Computed values

1. oxygen-assisted activation H2* + O* → OH* + H* on Mo(110) precovered with 8.0 O per nm², cell cross-section 1.12 nm^2: r2SCAN+rVV10//rev-vdW-DF2 (remark: not checked against measurements) ΔrE for separately adsorbed species -0.34 eV
2. the reaction Ru(Me-amd)2* → Ru(CH3NC(CH3)NCH2)(Me-amd)* + H* on Ru(10-11), Me-amd: N,N'-dimethylacetamidinate: optB88-vdW//rev-vdW-DF2 (remark: this method puts whole depositions too far uphill) ΔrE for separately adsorbed species -0.24 eV